Simulation summary

Compound; Symmetry; System; Functional; Remark; Result
Mg5RhPd5Bi; P4/nmm; (001) surface; r²SCAN; on (001), S nearest to Bi, H to Rh; "ΔE‡_diss from H2S(g) (r²SCAN) 0.45 eV; r²SCAN barrier height ΔE‡ for dissociating adsorbed H2S 0.61 eV; r2SCAN TS energy for H2S dissociation relative to the gas-phase molecule and clean surface 0.45 eV"
Mn3Pd6Bi(0 0 1) surface; C2/m; -; r²SCAN; on (001), next to Pd; "ΔE‡_diss from H2S(g) (r²SCAN) 0.15 eV; r²SCAN barrier height ΔE‡ for dissociating adsorbed H2S 0.34 eV; r2SCAN TS energy for H2S dissociation relative to the gas-phase molecule and clean surface 0.15 eV; r²SCAN co-adsorption energy of adjacent H2S fragments -0.63 eV"
Pd30Rh6Te23(0 0 1) surface; P1; -; r²SCAN; on the first side of (001), next to Pd; "ΔE‡_diss from H2S(g) (r²SCAN) 0.08 eV; r²SCAN barrier height ΔE‡ for dissociating adsorbed H2S 0.62 eV; r2SCAN TS energy for H2S dissociation relative to the gas-phase molecule and clean surface 0.08 eV; r²SCAN co-adsorption energy of adjacent H2S fragments -0.14 eV"
orthorhombic nickel monosilicide(0 1 1) surface; Pnma; -; r²SCAN; on (011), with the saddle 0.33 eV below the gas; ΔE‡_diss from H2S(g) (r²SCAN) 0.00 eV